[vdW-DF3-opt1] Hf2CN (R3m), neutral Hf vacancy (next to 1 C and 3 N), 28-atom cell: near-Fermi-level density of states (DOS, window half-width ≈ 0.4 eV) = 0.240 states/eV per atom
[WC] TiIr2Ga (I4/mmm, #139): near-Fermi-level density of states (DOS, window half-width ≈ 0.4 eV) = 0.280 states/eV per atom
[AM05] SrLaGa2 (P-1, #2), cadmium on the gallium site (8-fold site), 1/16 substitution: near-Fermi-level density of states (DOS, window half-width ≈ 0.4 eV) = 0.878 states/eV per atom
[OFR2] Zr2CoS4 (Cm), P substituting for S (site 4 of 4), 25% P: near-Fermi-level density of states (DOS, window half-width ≈ 0.4 eV) = 0.331 states/eV per atom, spin polarization around the Fermi energy = -65.39 %, total magnetization of the cell = 1.986 μ_B, largest local spin magnetic moment μ_spin = 1.723 μ_B
[rVV10] Sb6S2Se2Te5 (P-1, #2), neutral selenium-on-antimony antisite defect (next to 1 S), calculated in a cell of 30 atoms: near-Fermi-level density of states (DOS, window half-width ≈ 0.4 eV) = 0.173 states/eV per atom
[HSE06] BaMg2AgIn (I4mm, #107), zinc on the silver site, 11.1% Zn doping: near-Fermi-level density of states (DOS, window half-width ≈ 0.4 eV) = 0.541 states/eV per atom
[r²SCAN] YTaGe (I4/mmm, #139), neutral tantalum self-interstitial, calculated in a cell of 30 atoms: near-Fermi-level density of states (DOS, window half-width ≈ 0.4 eV) = 0.646 states/eV per atom
[optB86b-vdW] ScNbCo4 (F-43m, #216), platinum on the cobalt site, 1/16 substitution: near-Fermi-level density of states (DOS, window half-width ≈ 0.4 eV) = 1.296 states/eV per atom
[HSE06] Ba2Au3Cu (Fmmm, #69), neutral barium-site vacancy (next to 10 Au and 2 Cu), calculated in a cell of 36 atoms: near-Fermi-level density of states (DOS, window half-width ≈ 0.4 eV) = 0.271 states/eV per atom
[HSE06] TiCuAl (I4mm, #107): near-Fermi-level density of states (DOS, window half-width ≈ 0.4 eV) = 0.477 states/eV per atom
[HSE06] RhPt (P4/nmm, #129), neutral platinum-site vacancy, calculated in a cell of 32 atoms: near-Fermi-level density of states (DOS, window half-width ≈ 0.4 eV) = 0.974 states/eV per atom
[GGA-PBEsol] LaAuIn5 (P4/mmm, #123), aluminum on the indium site (12-fold site), 1/20 substitution: near-Fermi-level density of states (DOS, window half-width ≈ 0.4 eV) = 0.439 states/eV per atom
[PBEsol+SOC] MnGa2 (P4/mmm, #123), molybdenum on the manganese site, 25% Mo doping: near-Fermi-level density of states (DOS, window half-width ≈ 0.4 eV) = 0.553 states/eV per atom, total magnetization of the cell = 5.287 μ_B, largest local spin magnetic moment μ_spin = 2.634 μ_B, largest magnitude of the atomic orbital moment μL = 0.002 μ_B
[HISS] Y3Ta6ON11 (Cm, #8), intermediate pair: near-Fermi-level density of states (DOS, window half-width ≈ 0.4 eV) = 0.139 states/eV per atom
[LDA+SOC] Mg5Au6Ga (C2/m, #12) (remark: doubtful): near-Fermi-level density of states (DOS, window half-width ≈ 0.4 eV) = 0.316 states/eV per atom
[N12-SX] MgIrP (P-62m, #189), arsenic on the phosphorus site (next to 3 Ir and 6 Mg), 16.7% As doping: near-Fermi-level density of states (DOS, window half-width ≈ 0.4 eV) = 0.161 states/eV per atom
[HSE06] Ti3TaAl2C2 (P3m1, #156), niobium on the titanium site (site 2 of 3), 1/12 substitution: near-Fermi-level density of states (DOS, window half-width ≈ 0.4 eV) = 0.246 states/eV per atom
[r²SCAN] Ru2B3 (P63/mmc), Se substituting for B (6-fold site), 1 in 24: near-Fermi-level density of states (DOS, window half-width ≈ 0.4 eV) = 0.289 states/eV per atom
[r²SCAN] Ca3Pt7Cu2 (C2/m, #12), neutral copper-on-platinum antisite defect (6-fold site), calculated in a cell of 36 atoms: near-Fermi-level density of states (DOS, window half-width ≈ 0.4 eV) = 0.487 states/eV per atom
[r²SCAN] Cu14ZnIn (P4/mmm, #123), neutral hydrogen interstitial defect, calculated in a cell of 32 atoms: near-Fermi-level density of states (DOS, window half-width ≈ 0.4 eV) = 0.273 states/eV per atom
[r²SCAN] ε-Fe5Al8, bismuth on the iron site (13-fold site), 1/10 substitution: near-Fermi-level density of states (DOS, window half-width ≈ 0.4 eV) = 0.427 states/eV per atom, spin polarization around the Fermi energy = -21.67 %, total magnetization of the cell = 16.32 μ_B, largest local spin magnetic moment μ_spin = 2.387 μ_B
[LDA] Y3Si2 (P4/mbm, #127), aluminum on the silicon site, 6.25% Al doping: near-Fermi-level density of states (DOS, window half-width ≈ 0.4 eV) = 0.841 states/eV per atom
[HSE06] Sc2TiN3 (I4/mmm, #139): near-Fermi-level density of states (DOS, window half-width ≈ 0.4 eV) = 0.184 states/eV per atom
[LDA] SrMg4Pd2 (P42/mnm, #136), nickel on the palladium site, 1/8 substitution: near-Fermi-level density of states (DOS, window half-width ≈ 0.4 eV) = 0.433 states/eV per atom
[GGA-PBEsol] Sc8P3S4 (C2/m, #12), arsenic on the phosphorus site (site 2 of 2), 1/6 substitution: near-Fermi-level density of states (DOS, window half-width ≈ 0.4 eV) = 0.402 states/eV per atom
[LDA] Y8BTe4Se3 (R-3m, #166): near-Fermi-level density of states (DOS, window half-width ≈ 0.4 eV) = 0.370 states/eV per atom
[GGA-PBEsol] SrMgPdAg (R3m, #160), platinum on the palladium site, 1/8 substitution: near-Fermi-level density of states (DOS, window half-width ≈ 0.4 eV) = 0.382 states/eV per atom
[rVV10] ordered Cd0.5Zn0.5Sn3O4 (Pm, #6), neutral tin-site vacancy (site 6 of 6), calculated in a cell of 32 atoms: near-Fermi-level density of states (DOS, window half-width ≈ 0.4 eV) = 0.166 states/eV per atom
[GGA-PBEsol] Ti3NTe (Cmcm): near-Fermi-level density of states (DOS, window half-width ≈ 0.4 eV) = 0.700 states/eV per atom
[HSE06] Mn3Fe8Si5 (Pm-3m, #221): near-Fermi-level density of states (DOS, window half-width ≈ 0.4 eV) = 0.218 states/eV per atom, spin polarization around the Fermi energy = 69.84 %, largest local spin magnetic moment μ_spin = 3.443 μ_B
[r²SCAN] D03 Mn3Si, nickel on the silicon site, 1/8 substitution (remark: doubtful: the cells may be in different spin or electronic states, so their differences needn't come from the stated change): near-Fermi-level density of states (DOS, window half-width ≈ 0.4 eV) = 0.610 states/eV per atom, spin polarization around the Fermi energy = 38.82 %, total magnetization of the cell = 56.18 μ_B, largest local spin magnetic moment μ_spin = 3.266 μ_B
[r²SCAN] Ca3Ni2Zn2Sb4 (P-3m1, #164), aluminum on the zinc site, 1/6 substitution: near-Fermi-level density of states (DOS, window half-width ≈ 0.4 eV) = 0.446 states/eV per atom